When RaPaN2 in R-3m is calculated with r²SCAN, the formation energy from the elements is -1.36 eV/atom.
When the monoclinic Al$_3$BO$_6$ (001) surface in P2$_1$ is calculated with r²SCAN, the specific surface energy is 0.70 J/m^2.
We ran our DFT code (PBEsol) on MgO: MgO with 1 C and 2 H added, and 1 Mg removed, in charge state +2, structure 32c488 and found that its ΔE vs. initial structure is -0.04 eV.
When EuSn$_2$Sb$_2$ in P$\bar{3}$m1 is calculated with r2SCAN+rVV10 (remark: the magnetic order is undecided), the largest atomic magnetic moment is 6.90 μB, the magnetization is 0.00 T, the magnitude of the spin polarisation P at the Fermi energy is 0.0 % and the energy change from FM to the most stable non-FM ordering is -1 meV per magnetic atom.
When MoS2: monolayer MoS2 with 1 H added and 3 Mo removed, structure fb6acd is calculated with r²SCAN, the ΔE vs. initial structure is -2.88 eV.
We ran r2SCAN+rVV10 on tetragonal BiLuO$_4$ in I$\bar{4}$m2 and found that its volume per atom is 15.6 Å³/atom.
We ran r²SCAN on tetragonal AgSn$_2$Y in P4/mmm and found that its volume per atom is 23.5 Å³/atom.
We ran HSE06 with spin-orbit coupling on rhombohedral B$_2$MoP$_4$ in R3m and found that its difference between the direct and fundamental band gaps (HSE06+SOC) is 0.20 eV and its E$_g$(HSE06) − E$_g$(HSE06+SOC) is 0.11 eV.
We ran r²SCAN on FeB-type CuLa and found that its total magnetic moment per atom is 0.00 μB/atom.
When 10^20.2 cm⁻³ Al-doped germanium grown at a temperature of 720 °C is calculated with our DFT code (r2SCAN) (remark: an upper limit), the base-10 logarithm of the compensating charge per cubic centimeter is 12.
When the 1:1:1 F/I/OLi-terminated Ge(111) surface (ε = −2%) is calculated with PBEsol, the energy change upon grafting is -0.756 eV per site.
When monoclinic Li$_2$O$_3$Pd in C2/m is calculated with r²SCAN, the formation energy from the elements is -1.44 eV/atom.
When CsIrPtAs2 in I-4m2 is calculated with a learned potential, which relaxed it where DFT didn't, the volume of the structure optimised with an ML potential alone is 23.14 Å³/atom, the ΔE$_f$ (MLIP-only relaxation) is -0.408 eV/atom and the energy relative to competing phases after MLIP-only relaxation is 73 meV atom⁻¹.
We ran our DFT code (PBEsol) on Si: silicon with 1 N and 2 S added, and 4 Si removed, in charge state +1, structure f2cc5b and found that its ΔE vs. initial structure is -0.49 eV.
When the orthorhombic CdCu$_3$InZn (001) surface in Pmma is calculated with RPBE, the energy of hydrogen adsorption with the revised Perdew–Burke–Ernzerhof (RPBE) functional is -0.08 eV, the CH$_3$ adsorption energy (RPBE) is 1.15 eV and the difference in adsorption energy (H minus CH$_3$) calculated with the RPBE functional is -1.23 eV.
We ran VASP (PBEsol with hybrid band edges) on WS$_2$ grown at 800 °C (anion share 1) with Nb at a doping level of 10^20.6 cm⁻³ and found that its log₁₀(p/cm⁻³) is 20.60 and its supersaturation in energy terms is 0.282 eV.